Calculated properties

crystal	method	remark	zero-frequency dielectric constant
glassy AsSeS (atomic ratio As:Se:S = 24:40:36)	r²SCAN	a learned potential made the glass	7.68